Calculated properties

Compound  System  Functional  Remark  Result
reconstructed, initially clean β-Si3N4(0001) surface with 18.7 adsorbed H atoms per nm²  reaction H(g) → H(surface), periodic surface cell, 1.50 nm² in area  rev-vdW-DF2//r2SCAN+rVV10  not checked against measurements; a rebuilt layer, which a real surface needn't reach; its edge-sharing tetrahedra may be unusually reactive  mean energy of reaction for building up this coverage from zero -3.10 eV
initially bare (110) surface of rutile SnO2 after exchanging 3.1 oxygen atoms per square nanometer for 2 bromine atoms apiece  reaction O(surface) + 2 HBr(g) → 2 Br(surface) + H2O(g), periodic surface cell, 1.29 nm² in area  r2SCAN+rVV10  not checked against measurements; sensitive to the slab's thickness  mean energy of reaction for building up this coverage from zero -2.22 eV; incremental reaction energy, averaged from 2.3 per nm² up to this coverage -1.42 eV
initially bare Si(111), with adatoms and rest atoms (2×2), after adsorbing 5.2 I per nm²  reaction HI(g) → I(surface) + 1/2 H2(g), 1.53 nm² cell  rev-vdW-DF2//r2SCAN+rVV10  r2SCAN+rVV10 missed its lab check on metals; a rebuilt layer, which a real surface needn't reach  mean energy of reaction for building up this coverage from zero -1.81 eV
clean Nb(110) surface after uptake of 13.0 O atoms/nm²  reaction H2O(g) → O(surface) + H2(g), periodic surface cell, 0.92 nm² in area  RPBE//r2SCAN+rVV10  r2SCAN+rVV10 missed its lab check  mean energy of reaction for building up this coverage from zero -1.64 eV